Simulation summary

When InAl6Sb3As4 (space group C2/m) (at 4 GPa) is calculated with MACE-MPA-0 (machine-learned potential), the frequency of the lowest Γ-point optical mode (negative values denote imaginary frequencies) is 50.88 1/cm.
When MnFe2S4 (space group C2/m) is calculated with PBEsol (remark: doubtful), the computed band-gap energy is 0.0 eV.
We ran HSE06+D3 on ZrSnSSe3 (space group P3m1) (pressurized to 1 GPa) and found that its atomic volume is 25 A^3/atom.
When B1 TiC ([110] axis strained uniaxially by +1.5%) is calculated with MS-B86bl, the density of states within about 0.2 eV of the Fermi energy is 0.136 states/eV per atom, the strain energy per atom is 2.817 meV/atom and the uniaxial stress (tension positive) is 6.365 GPa.
We ran PET-OMAD-S (machine-learned potential) on CsTlSe (space group P4/nmm) and found that its atomic volume is 36 A^3/atom.
We ran r²SCAN on Mg4La2AlInO2 (space group I4/mmm) and found that its frequency of the lowest Γ-point optical mode (negative values denote imaginary frequencies) is -62.36 1/cm.
When Na4OCl2 (space group I4/mmm) is calculated with N12, the heat of formation is -1.5 eV atom⁻¹.
We ran mBEEF on KLiBe2Bi2 (space group P-3m1) and found that its electron band mass is 0.16 m0.